Calculated properties

| Compound | Symmetry | System | observed | Method | Heat of formation [eV per atom] |
|---|---|---|---|---|---|
| C₃Cl₂Nb₂Ti₂ | R3m, #160 | - | - | vdW-DF3-opt2 | -1.11 |
| intermetallic IrBe₂ | Fddd, #70 | - | - | r²SCAN+rVV10 | -0.48 |
| CrSi2-type Ge₂Nb | - | - | formation enthalpy = -20.8 kcal/mol (298 K) | r²SCAN | -0.33 |
| silver scandium telluride AgScTe₂ | C2/m, #12 | - | - | HSE06 | -0.98 |
| vanadium tungsten oxide V₄W₅O₂₅ | I4̄, #82 | - | - | r²SCAN+U | -2.13 |
| As₂Bi₃Sb | Cm, #8 | - | - | r²SCAN | -0.02 |
| Ge₅Li₁₃Mg₃Pd₅Te₃ | R3m, #160 | - | - | PBEsol | -0.67 |
| lanthanum iridium boride LaIr₃B₂ | P6/mmm, #191 | - | - | r²SCAN | -0.71 |
| MgMnTi3O8 | R3m | - | - | r²SCAN+U | -2.98 |
| radium barium niobium oxide RaBa₄Nb₂O₉ | I4mm, #107 | - | - | r²SCAN | -2.96 |
| RbNi2P2 | Cmcm | - | - | r²SCAN | -0.60 |
| V2O5 | C2/m | no spin | V2O5 (Pmmn): formation enthalpy = -373 kcal/mol (298 K) | r²SCAN+D4 | -2.46 |
| C₆K₂LaS₂ | P3̄m1, #164 | - | - | r²SCAN | -0.84 |
| In₃Li₃Pd₂Pt₂SnTi₄ | Cm, #8 | - | - | r²SCAN+rVV10 | -0.65 |
| Li3BaYCd2Sb4 | P21/m | - | - | r²SCAN | -0.85 |
| copper gold oxide CuAu₂O₄ | I4₁/a, #88 | - | - | r²SCAN+U | -0.40 |
| AsCuFSr | P4/nmm, #129 | - | - | r²SCAN+rVV10 | -1.98 |
| VMnFe2 | F-43m | - | - | r²SCAN | -0.06 |
| Na2BaO | P4/nmm | - | - | r²SCAN | -1.35 |
| intermetallic BaAg | Cmcm, #63 | - | - | r²SCAN+rVV10 | -0.24 |
| TaNbO3F3 | R3m | - | - | PBEsol | -2.98 |
| GeInS | R3̄m, #166 | - | - | r²SCAN+rVV10 | -0.46 |
| Rh3Ge2 | Cmcm | - | - | PBEsol | -0.49 |
| Tl6Ti2O6S | C2/m | - | - | r²SCAN | -1.73 |